Relaxed structures from a DFT study of Mg on Zn's site at the Zn core of the 30° Shockley partial in ZnS (F-43m)

They can include metastable forms and reference structures, such as a clean host or a free molecule. Learned potentials proposed many of the starting structures, and made any amorphous part.

The defect in the dipole's cell (MgS288Zn287, charge -1, net moment 1 μB), relaxed in r2SCAN:
576
Lattice="20.4859 -18.6917 0.9476 19.2474 18.6917 -1.1336 0 0 15.2456" pbc="T T T"
Zn 12.668 9.674 -0.458
Zn 25.904 9.766 -0.526
S 12.693 12.029 -0.454
S 25.896 12.077 -0.485
S 21.555 5.834 -0.369
Zn 17.109 6.577 -0.365
Zn 23.737 6.639 -0.432
S 17.1 8.92 -0.396
S 23.713 8.961 -0.443
Zn 19.301 9.708 -0.393
S 19.315 12.044 -0.37
Zn 14.908 12.797 -0.379
Zn 21.519 12.845 -0.4
Zn 21.619 3.504 -0.289
S 21.552 15.175 -0.331
Zn 17.178 15.935 -0.289
S 23.966 -0.415 -0.085
Zn 19.607 0.385 -0.097
Mg 26.224 0.396 -0.113
Zn 12.992 0.326 -0.023
Zn 17.56 -2.727 0.091
Zn 24.189 -2.74 0.109
S 15.392 -3.518 0.169
S 28.764 -3.437 0.202
Zn 28.743 -5.812 0.303
S 13.268 -6.651 0.361
Zn 11.036 -2.733 0.393
Zn 8.857 -5.838 0.558
S 35.445 -3.551 0.645
S 8.84 -3.541 0.643
Zn 31.015 -2.765 0.555
Zn 4.517 -2.707 0.748
Zn 29.282 0.627 0.738
S 37.785 -0.416 0.773
Zn 35.612 0.376 0.828
S 4.584 -0.374 0.854
S 31.303 -0.439 0.888
Zn 2.424 0.41 0.922
Zn 9.137 0.306 0.963
S 35.749 2.708 0.998
Zn 4.835 3.516 1.099
Zn 31.452 3.582 1.118
S 9.326 2.674 1.222
S 31.451 5.889 1.188
S 29.258 2.865 1.328
Zn 7.123 6.592 1.254
S 11.562 5.758 1.415
Zn 27.021 6.697 1.36
S 27.01 9.003 1.374
Zn 24.813 12.87 1.433
Zn 11.574 3.37 1.463
Zn 24.895 3.553 1.526
S 18.241 5.822 1.547
S 24.849 5.872 1.477
Zn 13.766 6.541 1.494
Zn 20.433 6.607 1.534
S 13.777 8.9 1.456
S 20.413 8.939 1.511
Zn 15.983 9.679 1.507
Zn 22.608 9.739 1.469
S 16.008 12.025 1.526
S 22.61 12.064 1.499
Zn 18.217 12.815 1.54
S 16.119 2.706 1.605
S 22.738 2.723 1.625
Zn 18.303 3.484 1.627
S 18.263 15.153 1.61
Zn 20.475 15.96 1.585
S 20.717 -0.399 1.829
Zn 16.312 0.372 1.816
Zn 22.881 0.393 1.802
S 14.167 -0.414 1.886
S 27.483 -0.379 1.872
S 23.085 -15.944 2.033
S 18.687 -3.508 2.005
S 25.378 -3.478 2.027
Zn 20.871 -2.729 1.981
Zn 18.704 -15.177 2.07
S 18.766 -12.845 2.136
S 25.376 -12.829 2.121
Zn 20.972 -12.053 2.106
S 20.991 -9.716 2.123
Zn 23.198 -8.94 2.127
S 23.194 -6.597 2.09
Zn 18.745 -5.835 2.091
Zn 25.4 -5.827 2.123
Zn 14.261 -2.731 2.07
Zn 27.597 -2.712 2.079
Zn 14.408 -12.049 2.219
S 27.624 -9.738 2.193
Zn 16.585 -8.941 2.171
S 16.558 -6.62 2.151
S 29.851 -6.615 2.228
S 14.395 -9.737 2.255
Zn 29.839 -8.982 2.281
Zn 12.16 -5.87 2.274
S 12.126 -3.584 2.263
Zn 9.972 -8.933 2.398
S 9.955 -6.631 2.448
Zn 32.077 -5.893 2.398
S 32.122 -3.542 2.472
S 5.58 -3.505 2.64
Zn 34.353 -2.771 2.555
Zn 7.796 -2.695 2.57
S 34.514 -0.428 2.734
Zn 38.883 0.392 2.687
S 1.322 -0.392 2.821
S 7.835 -0.388 2.751
Zn 5.706 0.407 2.765
Zn 32.368 0.418 2.793
Zn 34.692 3.515 2.913
S 5.931 2.746 3.005
S 32.486 2.733 3.018
Zn 8.202 3.435 3.113
Zn 30.346 6.666 3.104
Zn 28.136 3.613 3.227
S 8.221 5.807 3.168
S 28.14 5.914 3.246
Zn 10.447 6.543 3.303
S 10.456 8.914 3.254
Zn 25.902 9.768 3.289
S 25.896 12.077 3.329
S 12.764 2.665 3.411
S 26.008 2.744 3.44
S 14.909 5.801 3.411
S 21.552 5.836 3.443
Zn 17.108 6.578 3.446
Zn 23.732 6.641 3.383
S 17.1 8.92 3.416
S 23.711 8.962 3.371
Zn 12.669 9.672 3.356
Zn 19.301 9.708 3.418
S 12.694 12.027 3.363
S 19.315 12.044 3.442
Zn 14.91 12.796 3.433
Zn 21.518 12.845 3.412
S 19.439 2.717 3.547
Zn 14.952 3.451 3.489
Zn 21.615 3.507 3.519
S 21.552 15.175 3.481
Zn 17.179 15.934 3.523
Zn 26.191 0.429 3.647
S 10.931 -0.543 3.7
S 17.439 -0.402 3.739
S 24.04 -0.394 3.712
Zn 19.601 0.388 3.718
Zn 12.991 0.326 3.788
Zn 21.997 -15.168 3.943
S 22.016 -3.497 3.897
Zn 17.559 -2.728 3.902
Zn 24.213 -2.731 3.908
S 19.782 -15.964 3.97
S 22.064 -12.829 4.009
Zn 17.681 -12.055 4.048
Zn 24.282 -12.056 4.026
S 24.305 -9.709 4.037
Zn 19.885 -8.941 4.03
S 19.868 -6.609 3.998
S 26.529 -6.594 4.043
Zn 22.065 -5.834 3.987
S 15.391 -3.52 3.98
S 28.763 -3.458 4.032
S 15.482 -12.853 4.117
S 17.686 -9.728 4.072
Zn 26.522 -8.952 4.089
Zn 15.44 -5.836 4.059
Zn 28.744 -5.831 4.119
Zn 13.286 -8.961 4.169
S 13.266 -6.657 4.172
Zn 11.036 -2.733 4.205
S 11.08 -9.719 4.288
Zn 8.857 -5.838 4.37
Zn 30.996 -2.78 4.368
S 35.445 -3.551 4.458
S 8.84 -3.542 4.455
Zn 4.517 -2.707 4.559
S 37.784 -0.416 4.589
Zn 35.615 0.379 4.645
S 4.584 -0.374 4.667
S 31.2 -0.413 4.67
Zn 2.424 0.411 4.735
Zn 9.136 0.306 4.774
S 35.749 2.71 4.813
Zn 4.835 3.516 4.91
Zn 31.463 3.589 4.934
S 9.326 2.674 5.033
S 31.444 5.888 5.001
Zn 29.249 0.614 5.06
S 29.25 2.861 5.144
Zn 7.123 6.592 5.066
S 11.562 5.758 5.226
Zn 27.025 6.679 5.16
S 27.012 8.986 5.181
Zn 24.812 12.87 5.245
Zn 11.574 3.37 5.275
Zn 24.892 3.537 5.338
S 24.851 5.856 5.281
Zn 13.766 6.541 5.306
Zn 20.43 6.608 5.346
S 13.777 8.9 5.27
S 20.411 8.94 5.323
Zn 15.983 9.68 5.319
Zn 22.605 9.74 5.281
S 16.008 12.026 5.339
S 22.61 12.065 5.31
S 16.116 2.705 5.416
S 22.735 2.719 5.432
Zn 18.3 3.485 5.438
S 18.239 5.822 5.358
Zn 18.217 12.815 5.352
S 18.263 15.154 5.422
Zn 20.475 15.961 5.396
S 20.734 -0.398 5.629
S 27.323 -0.392 5.61
Zn 16.308 0.372 5.628
Zn 22.902 0.394 5.596
S 14.164 -0.415 5.698
S 23.085 -15.944 5.845
S 18.691 -3.506 5.814
S 25.361 -3.488 5.842
Zn 20.875 -2.728 5.79
Zn 18.706 -15.176 5.883
S 18.765 -12.844 5.948
S 25.376 -12.829 5.932
Zn 20.972 -12.053 5.918
S 20.99 -9.716 5.935
Zn 23.196 -8.941 5.939
S 23.189 -6.599 5.901
Zn 18.746 -5.834 5.901
Zn 25.396 -5.839 5.937
Zn 14.26 -2.733 5.881
Zn 27.574 -2.749 5.889
Zn 14.406 -12.049 6.031
S 27.624 -9.737 6.004
Zn 16.584 -8.941 5.982
S 16.558 -6.62 5.961
S 29.853 -6.618 6.044
S 14.392 -9.738 6.066
Zn 29.84 -8.986 6.095
Zn 12.159 -5.874 6.085
S 12.125 -3.587 6.074
Zn 9.97 -8.94 6.207
Zn 32.077 -5.886 6.211
S 9.954 -6.637 6.258
S 32.115 -3.528 6.283
Zn 34.352 -2.773 6.366
Zn 7.796 -2.695 6.381
S 5.58 -3.505 6.452
S 34.485 -0.426 6.536
Zn 38.881 0.392 6.502
S 1.32 -0.392 6.634
S 7.835 -0.388 6.562
Zn 5.707 0.407 6.576
Zn 32.344 0.417 6.598
Zn 34.688 3.515 6.727
S 5.932 2.747 6.816
S 32.477 2.731 6.832
Zn 8.203 3.435 6.925
Zn 30.347 6.668 6.923
S 8.221 5.806 6.979
Zn 28.122 3.622 7.066
S 28.14 5.915 7.058
Zn 10.448 6.541 7.115
S 10.458 8.912 7.066
Zn 25.903 9.761 7.096
S 25.896 12.071 7.138
S 12.763 2.665 7.223
S 14.909 5.8 7.223
Zn 23.733 6.636 7.189
S 17.1 8.919 7.227
S 23.712 8.957 7.179
Zn 12.668 9.677 7.168
Zn 19.3 9.708 7.23
S 12.692 12.034 7.175
Zn 14.909 12.798 7.245
Zn 21.518 12.846 7.223
S 26.001 2.745 7.255
Zn 14.952 3.45 7.301
Zn 21.612 3.505 7.329
S 21.551 5.834 7.252
Zn 17.107 6.577 7.258
S 19.315 12.043 7.253
S 21.553 15.175 7.291
Zn 17.177 15.936 7.334
S 19.437 2.715 7.355
S 10.931 -0.545 7.512
S 17.442 -0.402 7.545
S 24.015 -0.401 7.523
Zn 19.605 0.386 7.518
Zn 26.15 0.436 7.471
Zn 12.99 0.325 7.6
S 22.008 -3.501 7.71
Zn 17.56 -2.729 7.712
Zn 24.204 -2.736 7.729
S 19.781 -15.964 7.783
Zn 21.997 -15.168 7.755
S 22.064 -12.829 7.821
Zn 24.281 -12.056 7.837
S 24.305 -9.709 7.849
Zn 19.882 -8.943 7.841
S 19.864 -6.611 7.81
Zn 22.061 -5.837 7.8
S 15.391 -3.52 7.79
S 28.755 -3.449 7.839
S 15.477 -12.854 7.928
Zn 17.678 -12.057 7.86
S 17.683 -9.729 7.883
Zn 26.522 -8.953 7.902
S 26.528 -6.594 7.856
Zn 15.44 -5.837 7.869
Zn 28.742 -5.828 7.931
Zn 13.286 -8.962 7.981
S 13.265 -6.658 7.983
Zn 11.035 -2.735 8.016
S 11.078 -9.719 8.1
Zn 8.856 -5.841 8.181
Zn 30.992 -2.772 8.187
S 8.839 -3.545 8.266
S 35.442 -3.547 8.269
Zn 4.517 -2.706 8.37
S 37.768 -0.413 8.397
S 4.586 -0.374 8.477
S 31.183 -0.405 8.488
Zn 2.426 0.411 8.545
Zn 35.593 0.378 8.456
Zn 9.137 0.306 8.586
S 35.742 2.709 8.624
Zn 4.836 3.516 8.721
S 9.326 2.673 8.845
Zn 31.461 3.588 8.76
S 31.442 5.888 8.816
Zn 7.124 6.591 8.877
Zn 29.246 0.621 8.969
S 29.245 2.867 8.968
S 11.562 5.757 9.039
Zn 27.023 6.68 8.976
S 27.011 8.987 8.99
Zn 11.574 3.369 9.087
S 24.848 5.859 9.09
Zn 13.766 6.541 9.118
S 13.777 8.9 9.079
S 20.412 8.938 9.133
Zn 15.984 9.679 9.13
Zn 22.606 9.739 9.089
S 16.01 12.025 9.148
S 22.61 12.064 9.12
Zn 24.812 12.87 9.053
S 16.118 2.704 9.227
S 22.728 2.72 9.242
Zn 24.884 3.542 9.158
S 18.24 5.82 9.169
Zn 20.431 6.606 9.157
Zn 18.218 12.815 9.163
S 18.265 15.153 9.23
Zn 20.476 15.96 9.207
Zn 18.302 3.483 9.25
S 20.718 -0.402 9.438
S 27.301 -0.397 9.385
Zn 16.311 0.37 9.437
Zn 22.88 0.393 9.411
S 14.166 -0.416 9.508
S 18.686 -3.509 9.625
Zn 20.869 -2.731 9.603
S 23.086 -15.944 9.656
Zn 18.701 -15.177 9.695
S 25.376 -12.829 9.743
Zn 20.97 -12.055 9.729
S 20.988 -9.718 9.746
S 23.187 -6.601 9.713
Zn 18.743 -5.836 9.713
S 25.356 -3.49 9.657
Zn 27.569 -2.751 9.71
Zn 14.26 -2.733 9.692
S 18.763 -12.845 9.759
Zn 14.403 -12.049 9.846
S 27.624 -9.739 9.815
Zn 16.582 -8.942 9.794
Zn 23.194 -8.943 9.751
S 16.556 -6.622 9.773
Zn 25.394 -5.841 9.752
S 14.39 -9.738 9.879
Zn 29.841 -8.987 9.905
S 29.854 -6.62 9.851
Zn 12.159 -5.874 9.897
S 12.125 -3.587 9.885
Zn 9.97 -8.94 10.021
Zn 32.074 -5.876 10.024
S 9.954 -6.637 10.069
S 32.108 -3.519 10.1
Zn 34.344 -2.768 10.177
Zn 7.796 -2.695 10.192
S 5.58 -3.505 10.262
S 34.469 -0.422 10.349
Zn 38.883 0.392 10.304
S 1.321 -0.392 10.441
S 7.836 -0.389 10.374
Zn 5.707 0.407 10.388
Zn 32.317 0.415 10.458
Zn 34.68 3.514 10.541
S 5.932 2.746 10.628
S 32.473 2.734 10.653
Zn 8.203 3.435 10.736
Zn 30.342 6.665 10.742
S 8.221 5.806 10.791
Zn 28.121 3.615 10.905
S 28.135 5.916 10.87
Zn 10.447 6.542 10.927
S 10.456 8.913 10.878
Zn 25.902 9.767 10.904
S 25.896 12.077 10.947
S 12.765 2.665 11.034
S 14.91 5.8 11.034
Zn 23.731 6.642 10.998
S 17.101 8.919 11.039
S 23.711 8.962 10.988
Zn 12.668 9.675 10.977
Zn 19.301 9.708 11.041
S 12.694 12.03 10.98
Zn 21.519 12.845 11.034
S 25.992 2.747 11.061
Zn 14.953 3.45 11.112
Zn 21.615 3.504 11.146
S 21.552 5.834 11.063
Zn 17.109 6.577 11.07
S 19.315 12.043 11.064
Zn 14.91 12.797 11.053
S 21.553 15.175 11.103
Zn 17.18 15.935 11.142
Zn 26.137 0.436 11.249
S 19.439 2.714 11.168
S 10.933 -0.543 11.323
S 23.993 -0.401 11.326
Zn 19.602 0.385 11.333
S 17.439 -0.403 11.358
Zn 12.992 0.325 11.411
S 22.002 -3.504 11.522
Zn 17.558 -2.729 11.524
Zn 24.197 -2.733 11.544
S 19.782 -15.964 11.591
Zn 21.997 -15.168 11.565
S 22.064 -12.83 11.631
Zn 24.281 -12.058 11.648
S 19.862 -6.613 11.621
Zn 22.058 -5.839 11.612
S 15.39 -3.521 11.602
S 28.764 -3.463 11.64
S 15.477 -12.854 11.74
Zn 17.677 -12.058 11.672
S 17.682 -9.73 11.694
S 24.305 -9.712 11.659
Zn 26.522 -8.955 11.712
Zn 19.881 -8.945 11.653
S 26.528 -6.598 11.667
Zn 15.439 -5.837 11.682
Zn 28.745 -5.831 11.739
Zn 13.285 -8.962 11.795
S 13.265 -6.658 11.795
Zn 11.036 -2.734 11.827
S 11.078 -9.719 11.913
Zn 8.857 -5.839 11.992
Zn 30.991 -2.719 12.007
S 35.447 -3.551 12.073
S 8.84 -3.542 12.077
Zn 4.517 -2.707 12.182
S 37.784 -0.416 12.2
Zn 35.614 0.378 12.249
S 4.584 -0.374 12.288
S 31.127 -0.375 12.322
Zn 9.138 0.306 12.398
Zn 2.424 0.41 12.356
S 35.749 2.708 12.431
Zn 4.835 3.516 12.533
Zn 31.431 3.579 12.583
S 31.445 5.887 12.63
S 9.326 2.674 12.657
Zn 7.123 6.592 12.689
S 29.232 2.87 12.785
S 11.562 5.758 12.85
Zn 27.021 6.695 12.782
S 27.01 9.001 12.799
Zn 11.574 3.37 12.898
S 24.848 5.872 12.897
Zn 13.766 6.541 12.929
S 13.777 8.9 12.89
S 20.413 8.938 12.945
Zn 15.983 9.68 12.941
Zn 22.608 9.739 12.902
S 22.61 12.064 12.932
Zn 24.813 12.87 12.866
S 16.119 2.705 13.039
Zn 24.892 3.554 12.972
S 18.242 5.82 12.981
Zn 20.434 6.606 12.969
S 16.008 12.026 12.96
Zn 18.217 12.815 12.974
S 18.263 15.154 13.042
Zn 20.475 15.96 13.018
S 27.255 -0.45 13.103
S 22.736 2.72 13.057
Zn 18.304 3.483 13.063
Zn 22.886 0.391 13.23
S 14.167 -0.414 13.321
S 20.718 -0.4 13.251
Zn 16.312 0.371 13.25
Zn 29.255 0.626 13.331
S 18.686 -3.509 13.438
Zn 20.869 -2.73 13.417
S 23.085 -15.944 13.467
Zn 18.704 -15.178 13.504
Zn 20.97 -12.057 13.54
S 23.182 -6.609 13.524
Zn 18.743 -5.836 13.525
S 25.342 -3.506 13.468
Zn 27.557 -2.758 13.491
Zn 14.261 -2.732 13.504
S 18.764 -12.846 13.569
S 25.376 -12.829 13.555
S 20.986 -9.721 13.557
S 27.624 -9.738 13.628
Zn 16.583 -8.942 13.606
Zn 23.193 -8.949 13.562
S 16.556 -6.622 13.584
Zn 25.388 -5.849 13.561
Zn 14.402 -12.051 13.658
S 14.392 -9.739 13.69
Zn 29.839 -8.983 13.718
S 29.853 -6.617 13.665
Zn 12.16 -5.871 13.708
S 12.126 -3.584 13.696
Zn 9.971 -8.934 13.832
Zn 32.077 -5.883 13.828
S 9.955 -6.631 13.88
S 32.124 -3.532 13.894
Zn 34.357 -2.773 13.984
Zn 7.796 -2.695 14.003
S 5.58 -3.505 14.074
S 34.527 -0.433 14.147
Zn 38.881 0.391 14.118
S 7.835 -0.388 14.185
Zn 5.706 0.407 14.199
Zn 32.373 0.37 14.208
S 1.321 -0.392 14.254
Zn 34.68 3.508 14.347
S 5.931 2.746 14.439
S 32.485 2.708 14.452
Zn 8.202 3.435 14.547
Zn 30.353 6.684 14.547
S 8.221 5.806 14.602
Zn 28.155 3.688 14.698
S 28.139 5.974 14.684
Zn 10.447 6.542 14.738
S 10.456 8.913 14.689
S 12.764 2.666 14.846
S 14.91 5.8 14.846
S 26.017 2.809 14.869
Zn 14.953 3.45 14.924
S 19.441 2.715 14.981
S 10.932 -0.543 15.135
S 17.443 -0.401 15.171
S 21.997 -3.513 15.335
S 19.782 -15.965 15.403
Zn 21.997 -15.168 15.377
S 22.064 -12.829 15.443
S 19.86 -6.616 15.433
Zn 22.057 -5.845 15.424
Zn 17.678 -12.06 15.483
Zn 24.282 -12.056 15.46
S 17.683 -9.732 15.506
S 24.306 -9.71 15.471
Zn 26.523 -8.95 15.524
Zn 19.881 -8.947 15.464
S 26.531 -6.593 15.477
Zn 15.442 -5.834 15.493
S 15.48 -12.859 15.55
Zn 13.292 -8.955 15.605
S 11.085 -9.703 15.724
